Computed values

Compound  Space group  System  Theory  Remark  Result
TiNbCo2Si2  Cm  -  LDA  doubtful: it includes the strain energy of another functional's geometry  ΔE_mix vs. R-3m NbCoSi and R-3m TiCoSi -8.087 meV per atom
AlAg2Co3(100) surface  C2/m  8.1 Å thick film  PBEsol  -  avg. NN distance r_NN 2.460 Å; z_max − z_min of the slab's atomic positions 6.907 Å; closest atom–atom distance 2.329 Å
ruthenium dinitride (RuN2)  Pnnm  N-site H, on 1 of 16 sublattice sites  r2SCAN  -  N(E) within ~0.4 eV of E_F 0.477 states/eV per atom
Cs2I3Br  Cm  -  WC  -  electron effective mass 0.85 mₑ